DFT results

formula, symmetry, theory, mass density [g/cc], E_hull (compound itself excluded from the hull) [meV per atom], atomisation energy per atom [eV per atom]
Sc8ZnMg3Se16, P2/m, r2SCAN+rVV10, 4.60, 54, 4.73